First-principles data

## CuHg₂InTe₄ [Cm], +1.2% (010) biaxial strain
r2SCAN results
longest distance from Hg to its first shell of neighbours: 2.905 Å
strain normal to the (010) plane: -1.027 %

## ordered Hg₀.₂₅Cd₀.₇₅O [Pmmm]
r2SCAN results
longest distance from Hg to its first shell of neighbours: 2.435 Å